DFT results

Within r²SCAN, Ga3Ca3As4 [C2/m] is found to have a volume of 25.1 Å^3/atom.